| Formula | Space group | Functional | Magnetic moment [μB per atom] |
|---|---|---|---|
| NbCo | Pm-3m | PBE | 0.9 |